Simulation summary

Pd₄SnBi intermetallic (F4̄3m) / rev-vdW-DF2 / lowest optical phonon at the zone centre (negative if imaginary) -93.36 cm⁻¹
yttrium scandium oxide (YScO₃) (P6₃/mmc) / GGA-PBEsol / lowest optical phonon at the zone centre (negative if imaginary) 89.64 cm⁻¹ / mean electronic relative permittivity 4.304 / long-wavelength refractive index (mean over directions) 2.075 / birefringence (extraordinary less ordinary index) 0.021
PtSb2 (Fm-3m) / MACE-MPA-0 (machine-learned potential) / lowest optical phonon at the zone centre (negative if imaginary) 99.33 cm⁻¹
silver magnesium copper sulfide (AgMgCuS₂) (Pccm), external pressure of 1.5 GPa / GGA-PBEsol / lowest optical phonon at the zone centre (negative if imaginary) -28.39 cm⁻¹
MgTi2Ta (Cmmm) / PET-MAD-S 1.6 (machine-learned potential) (remark: doubtful: it relaxed to a cell whose proportions differ from the given one's by over 8%) / lowest optical phonon at the zone centre (negative if imaginary) 72.24 cm⁻¹
lithium lead selenide (Li₂PbSe₃) (Imm2) / SG4 / lowest optical phonon at the zone centre (negative if imaginary) 32.16 cm⁻¹
rubidium strontium cadmium chloride (Rb₂SrCdCl₆) (Fm3̄m), fixed Cs₂SrCdCl₆ cell / GGA-PBEsol / lowest optical phonon at the zone centre (negative if imaginary) -54.55 cm⁻¹ / mean electronic relative permittivity 2.815 / long-wavelength refractive index (mean over directions) 1.678 / birefringence (extraordinary less ordinary index) 0.000
BaMg₂In₂ intermetallic (I4/mmm) / PET-MAD-S 1.6 (machine-learned potential) / lowest optical phonon at the zone centre (negative if imaginary) 67.69 cm⁻¹
dehydroxylated pyrophyllite (Al₂Si₄O₁₁) (P1̄), +0.75% [010] uniaxial strain / SevenNet-l3i5+D3(BJ) (machine-learned potential) / lowest optical phonon at the zone centre (negative if imaginary) 71.80 cm⁻¹
In₅AlAs₃Bi₃ (P3m1), fixed In₅AlAs₃Sb₃ cell / GGA-PBEsol / lowest optical phonon at the zone centre (negative if imaginary) 15.55 cm⁻¹
YAsO₄ (I4₁/a), fixed ScAsO₄ cell / HSE / lowest optical phonon at the zone centre (negative if imaginary) 163.4 cm⁻¹
K4GaBr5 (I4), +1% biaxial strain in the (001) plane / r²SCAN / lowest optical phonon at the zone centre (negative if imaginary) 36.65 cm⁻¹ / mean electronic relative permittivity 2.834 / long-wavelength refractive index (mean over directions) 1.684 / birefringence (extraordinary less ordinary index) 0.017
sodium manganese chloride (NaMnCl₃) (R3̄), (112̄0) in-plane biaxial strain of -1.5% / SevenNet-l3i5 (machine-learned potential) / lowest optical phonon at the zone centre (negative if imaginary) 79.34 cm⁻¹
CaAg4P2 (Cmmm), +1.6% biaxial strain in the (001) plane / r²SCAN / lowest optical phonon at the zone centre (negative if imaginary) 63.25 cm⁻¹
Cd2Sc3InO8 (R-3m) / r²SCAN / lowest optical phonon at the zone centre (negative if imaginary) 106.5 cm⁻¹ / mean electronic relative permittivity 4.196 / long-wavelength refractive index (mean over directions) 2.049 / birefringence (extraordinary less ordinary index) 0.005
cesium potassium gold fluoride (Cs₂KAuF₆) (Fm3̄m) / HSEsol (remark: doubtful: a missing or small moment may come from starting with too little spin, or none) / lowest optical phonon at the zone centre (negative if imaginary) -2330 cm⁻¹
HfRhP (F-43m) / SevenNet-l3i5+D3(BJ) (machine-learned potential) / lowest optical phonon at the zone centre (negative if imaginary) 195.5 cm⁻¹
K2SrCdBiSb (I212121), on the lattice of K2CaCdBiSb / SevenNet-l3i5 (machine-learned potential) / lowest optical phonon at the zone centre (negative if imaginary) 31.81 cm⁻¹
cesium indium selenide (CsInSe₂) (I4̄m2) / r²SCAN / lowest optical phonon at the zone centre (negative if imaginary) 55.02 cm⁻¹
BiSF (P3m1) / vdW-DF-cx / lowest optical phonon at the zone centre (negative if imaginary) 153.4 cm⁻¹
Nb₃Au₂ intermetallic (I4/mmm), (001) in-plane biaxial strain of -1.2% / MACE-MPA-0 (machine-learned potential) / lowest optical phonon at the zone centre (negative if imaginary) 92.00 cm⁻¹
barium magnesium aluminum silicide (BaMgAl₂Si) (Imm2) / GGA-PBEsol / lowest optical phonon at the zone centre (negative if imaginary) 113.0 cm⁻¹ / electron-phonon coupling constant λ 0.272 / electrons' mean free path at 300 K 9.379 nm
CaCu₂SiS₄ (I4̄2m), +1.6% [100] uniaxial strain / GGA-PBEsol / lowest optical phonon at the zone centre (negative if imaginary) 58.02 cm⁻¹ / mean electronic relative permittivity 7.108 / long-wavelength refractive index (mean over directions) 2.666
Ru₅Ag₃ intermetallic (Amm2) / MACE-MPA-0 (machine-learned potential) / lowest optical phonon at the zone centre (negative if imaginary) 67.47 cm⁻¹